Computed values

Formula; Symmetry; Theory; Formation energy [eV/atom]
LiBaLuF6; #149; r2SCAN; -3.98
CsBi2CuS4; #36; r²SCAN+rVV10; -0.67
ThIrSi; #187; r2SCAN; -1.03
NaAcS2; #166; HSE06; -2.01
NaYTl2; Fm-3m; r2SCAN; -0.32
RbNa3TiS4; #160; HSE06; -1.39
KCoO2; P4/nmm; r²SCAN+U; -1.44
TlInBr2; Pmmn; optB86b-vdW; -0.77
Ca2H3Br; #166; r²SCAN+rVV10; -0.98
TlV3O8; #7; r2SCAN; -2.31
Na2LiVO4; #82; r2SCAN; -2.40
La3MgS4; Pm-3m; r²SCAN+rVV10; -2.12
NbNBr2; Imm2; r²SCAN+D4; -0.79
LiTlCdO3; #44; r2SCAN; -1.24
Zr2IrN2; I4/mmm; r2SCAN; -1.58
TlAuO2; #63; r2SCAN; -0.40